r2SCAN run on thallium hexafluorophosphate (space group R-3m, #166), (0001) in-plane biaxial strain of +1.6% finished: strain energy per atom = 0.999 meV atom⁻¹, average of the two in-plane principal stresses (tension taken as positive) = 0.635 GPa
MACE-MPA-0 (machine-learned potential) run on CoFe2NiP4Pd4 (space group I-42m, #121), applied [100]–[001] shear of +6.75% finished: strain energy per atom = 9.309 meV atom⁻¹, τ_shear = 3.373 GPa
rSCAN run on magnesium boron nitride (space group P4/mmm, #123), applied [110]–[001] shear of +2.4% finished: strain energy per atom = 0.577 meV atom⁻¹, τ_shear = 0.737 GPa
LDA run on Ge2Si3Sn (space group I-4m2, #119), under uniaxial strain of -3.6% in the [001] direction, other dimensions fixed finished: strain energy per atom = 11.48 meV atom⁻¹, uniaxial stress (tension positive) = -4.441 GPa